DFT results

Ba3LuCrO6 (space group R-3c) by PBE+U → lattice parameter a 10.36 Å, lattice parameter c 11.46 Å
GaAl3O6 (space group R3), -0.75% biaxial strain in the (0001) plane by LDA → lattice parameter a 4.749 Å, lattice parameter c 13.05 Å, crystal density 4.822 g/cm3, avg. NN distance rNN 1.847 Å, min. Al–1NN distance 1.842 Å, maximum distance from Al to its first-shell neighbors 1.959 Å
Sn2HfZrO6 (space group P4/mmm) by PBEsol → lattice parameter a 4.112 Å, lattice parameter c 8.227 Å, crystal density 7.200 g/cm3, avg. NN distance rNN 2.220 Å
CaMnSnO4 (space group Imma), [100] axis strained uniaxially by +3% by PBE → lattice parameter a 6.653 Å, unit cell dimension b 6.527 Å, lattice parameter c 9.160 Å, crystal density 4.638 g/cm3, avg. NN distance rNN 2.143 Å, min. Mn–1NN distance 2.203 Å